First-principles data

Cu in Fm-3m, in tension along [221], other stresses relaxed
functional: r²SCAN
remark: not checked against measurements
engineering tensile strain at the peak stress: 6.2 %

Pt₂Si in I4/mmm, #139, [110] tensile deformation with full transverse and shear relaxation
functional: r²SCAN
remark: not checked against measurements; the crystal gives way abruptly
engineering tensile strain at the peak stress: 2.1 %

Ir in Fm-3m, #225, [110] tensile deformation with full transverse and shear relaxation
functional: r²SCAN
remark: not checked against measurements; in r2SCAN an instability sets in before the peak
engineering tensile strain at the peak stress: 10 %

W in Im-3m, #229, [221] tensile deformation with full transverse and shear relaxation
functional: RPBE
remark: not checked against measurements
engineering tensile strain at the peak stress: 26.4 %